DFT results

Task: estimate the DFT (r2SCAN) result for La₃Ru₄Ga₄ intermetallic (space group I4̄3m, cubic).
Answer: density of states at the Fermi energy 0.70 per eV per atom

Q: What does r²SCAN+U give for brownmillerite-type Fe₂Sr₂O₅ (space group Ima2, orthorhombic)?
A: The me* along a is 10 m₀, the electron effective mass along [001] is 11 m₀ and the electron effective mass along b is 42 m₀.

Task: estimate the DFT (r2SCAN) result for ScHf3Ni4 (space group Pm) (remark: metallic, and in good metals electrons carry most of the heat).
Answer: bulk modulus divided by modulus of rigidity 3.57, longitudinal elastic wave velocity (vl) 4.36 km s⁻¹, transverse speed of sound 1.97 km s⁻¹, average acoustic velocity 2.22 km s⁻¹, characteristic Debye temperature Θ 262 K and κL,min 0.72 W m⁻¹ K⁻¹

Task: estimate the DFT (r2SCAN) result for palladium gold selenide (Pd₄AuSe) (space group C2/c, monoclinic).
Answer: mean atoms-in-molecules (AIM) charge on Pd 0.05 e, mean atoms-in-molecules (AIM) charge on Au -0.17 e and mean atoms-in-molecules (AIM) charge on Se -0.04 e